DFT results

compound & theory & nearest surface W distance from adsorbate Si [Å] & nearest surface W distance from adsorbate Cl [Å] & d_C–H of the adsorbed species [Å] & d_C–Si of the adsorbed species [Å] & d_Si–Cl of the adsorbed species [Å] \\
\hline
SiCl2CH3 on W(110) & rev-vdW-DF2 & 2.46 & 2.60 & 1.10 & 1.88 & 2.24 \\